Calculated properties

crystal, symmetry, system, method, remark, result, measured
Lu₂TaAsO₈, Cm, -, PBEsol, -, mean distance from Lu to its 8 nearest neighbours 2.407 Å, -
InSbSeTe₂, R3m, -, PET-OMAD-S+D3(BJ) (machine-learned potential), -, bulk modulus 53 GPa, -
InGa4P5, Imm2, -, PET-OMAD-S (machine-learned potential), -, bulk modulus 75 GPa, -
Cu2Sb, P4/nmm, "(100) surface, 4.0 Å film", PBEsol, -, density of states within about 0.2 eV of the Fermi level 0.771 states/eV per atom, -
TlInN2, P3m1, "neutral N interstitial, 32-atom cell", B3LYP, "doubtful: the moment doesn't fit the electron count, so bands are partly filled on this k-mesh", computed gap between filled and empty levels 0.000 eV; net spin moment of the cell 1.5 μB; largest spin moment on one atom 0.545 μB, -
ZrSnSSe3, P3m1, under -1% of biaxial strain in the (0001) plane, PBE+D3(BJ), -, lattice constant a 3.722 Å; lattice constant c 12.05 Å, -
KCu₃O₂, R3̄m, "neutral Cu monovacancy, calculated in a cell of 24 atoms", PBEsol, "doubtful: the moment doesn't fit the electron count, so bands are partly filled on this k-mesh", net spin moment of the cell 0.755 μB; largest spin moment on one atom 0.078 μB, -
tetragonal Nb₄N₃(100) slab, -, film thickness 6.5 Å, PBEsol, -, density of states within about 0.2 eV of the Fermi level 0.523 states/eV per atom, -
Pb₂SSe, P4/nmm, "neutral S monovacancy, relative to the pure elements, supercell of 32 atoms", rev-vdW-DF2, -, formation energy 2.4 eV, -
RuCo₅Ni(010) slab, Cm, film thickness 3.8 Å, PBE, -, work function 4.4 eV, -
zinc-blende InP(110) slab, F4̄3m, film thickness 16.6 Å, PBE, doubtful: it includes the strain energy of another functional's geometry, surface energy 0.6 J/m², "surface energy = 0.86 J/m² ((110) face, fracture surface energy)"
ScTaB2, Pmn21, "(110) surface, 8.4 Å film", rev-vdW-DF2, -, work function 4.0 eV, -
GeSiN₂O(010) slab, Cc, film thickness 11.4 Å, PBEsol, -, ionization energy 6.6 eV, -
AlAs, -, "(110) thin film, around 14 Å in thickness", PBEsol, -, electron affinity 4.6 eV, -
B₂NAs, C2/m, -, PBE, -, lattice constant a 13.13 Å; lattice constant b 2.648 Å; lattice constant c 5.372 Å; density 4.053 g/cm³; mean distance to the nearest neighbour 1.637 Å; β of the conventional cell 104.0 °, -
Li5In4, P-3m1, "Al substituting for In (next to 3 In and 11 Li), 1 in 16", PBEsol, -, substitution energy 0.4 eV, -
Mg₃Zn₂O₅(001) slab, Immm, film thickness 15.1 Å, PET-OMAD-S (machine-learned potential), -, surface energy 1.7 J/m², -
Mg₆S₂Se₃Te, P3m1, "Br atom occupying a Se lattice site (site 1 of 3), on 1 of 12 sublattice sites", PBEsol, -, substitution energy 1.3 eV, -
Mg₂CdZnO₄, P4mm, -, PBE, -, lattice constant a 3.129 Å; lattice constant c 9.013 Å, -
Co₂NiSi₆(100) slab, Immm, film thickness 7.5 Å, PBEsol, -, mean distance to the nearest neighbour 2.298 Å; distance between the film's outermost nuclei 5.800 Å; shortest distance between two atoms 2.271 Å, -
Zr₃Ru₂WSi₃, Amm2, -, LDA, -, computed band gap 0.0 eV, -
BiSb3Se3Te3, Cm, "sheet, 2 layers", HSE06@PBE, doubtful, ionization energy 4.7 eV, -
β-Li3PO4, Pmn21, "S substituting for O (site 2 of 3), 1 in 16", r2SCAN, -, lattice constant a 6.174 Å; lattice constant b 5.322 Å; lattice constant c 4.902 Å; mean distance from the doped site to its nearest neighbour 1.989 Å; change in volume per atom 5.771 %, -
TiCoSi(101̄0) slab, P6̄2m, film thickness 20.9 Å, MACE-MPA-0 (machine-learned potential), -, surface energy 2.7 J/m², -